* α-cristobalite SiO2(101) with 4.9 single silanols per nm², reaction O-Ru(C5H5)(CO)2* + H2O → O-Ru(OH)(CO)2* + CpH (co-reactant's ligand exchange; following O-H* + RuCpEt(CO)2 → O-Ru(C5H5)(CO)2* + C2H6; the grafted Ru is bonded to one O of the surface), 1.63 nm² cell: transition-state theory on RPBE//r2SCAN+rVV10 (remark: r2SCAN+rVV10 missed its lab check on barriers; the products lie above the transition state) decadic logarithm of the rate per available site in 1/s, from the gas phase over the barrier, at 1 Torr and 100 °C -14.6, decadic logarithm of the rate per available site in 1/s, from the gas phase over the barrier, at 1 Torr and 200 °C -11.1, decadic logarithm of the rate per available site in 1/s, from the gas phase over the barrier, at 1 Torr and 300 °C -8.8, decadic logarithm of the rate per available site in 1/s, from the gas phase over the barrier, at 1 Torr and 400 °C -7.1